Formula; Case; Method; Remark; Result
Pca2_1 ZrO2 (001) slab in vacuum (6 cation layers); polar axis [001], coverage of 1 H2O per 27 Å² on each face, with 1 H⁺ per 27 Å² shifted from the positive face to the negative face; r²SCAN+rVV10; "not checked against measurements; sensitive to the arrangement of H; the k-mesh can miss a band edge"; "ionisation energy of the positively polarised face 6.82 eV; IP on the negative side of the polarization 5.85 eV; electron affinity (EA) on the face with positive polarisation charge 2.79 eV; EA (negative polar face) 1.82 eV; calculated bandgap energy (counting any surface states) 4.02 eV"
free-standing (110) film of 10 cation layers cut from zinc blende (F-43m) GaN; clean slab, indexed to a 4.5 × 4.5 × 4.5 Å bulk cell; r²SCAN+rVV10; "the same calculation in HSE06 missed its lab check; the k-mesh can miss a band edge"; ionisation energy from the bulk band edge (mean of both faces) 6.13 eV
isolated slab with 4 metal-atom layers built from bulk P21/c Hf0.5Zr0.5O2 in the (111) orientation; interleaved Hf and Zr atomic planes, adsorbate-free; HSE06 on r²SCAN+rVV10 geometries; "this method missed its lab check; the k-mesh can miss a band edge"; ionisation energy from the bulk band edge (mean of both faces) 7.99 eV
freestanding AlN thin film with (11-20) orientation and 5 cation layers derived from the wurtzite structure (P63mc); bare surfaces; one-shot HSE06 on r²SCAN+rVV10 orbitals and geometries; "not checked against measurements; the k-mesh can miss a band edge"; "ionisation energy (mean of both faces) 6.45 eV; EA (average of both surfaces) 2.48 eV; calculated bandgap energy (counting any surface states) 3.96 eV"
isolated slab with 6 metal-atom layers built from bulk non-polar Pbcn HfO2 in the (100) orientation; 1 adsorbed H2O per face per 30 Å² surface unit cell, indices based on a 4.9 × 5.7 × 5.2 Å unit cell; HSE06 on r²SCAN+rVV10 geometries; "this method missed its lab check; sensitive to the arrangement of H; the k-mesh can miss a band edge"; ionisation energy from the bulk band edge (mean of both faces) 8.29 eV
freestanding 6-cation-layer (100) slab cleaved from bulk C2/m β-Ga2O3; Miller indices referred to a 12.2 × 3.0 × 5.8 Å cell, 2×1 surface cell, 2 H2O adsorbed per 35 Å² cell on each surface; r²SCAN+rVV10; "the same calculation in HSE06 missed its lab check; sensitive to the arrangement of H; the k-mesh can miss a band edge"; "IP (bulk VBM, higher-vacuum-level side) 6.42 eV; depth of the bulk valence band maximum below the lower of the two surface vacuum levels 6.02 eV"
a free-standing (-111) film of 6 cation layers cut from monoclinic (P21/c) HfO2; 2×1 cell, bare, doped with 2 Al for Hf and 1 O vacancy per 87 Å² cell, dopants in the middle layers; one-shot HSE06 on r²SCAN+rVV10 orbitals and geometries; "not checked against measurements; the k-mesh can miss a band edge"; "depth of the valence band maximum below the higher of the two surface vacuum levels 7.60 eV; ionisation potential referenced to the lower of the two faces' vacuum levels 7.57 eV; electron affinity χ on the side with the higher vacuum level 2.17 eV; E_EA on the low-vacuum-level side of the slab 2.14 eV; calculated bandgap energy (counting any surface states) 5.43 eV"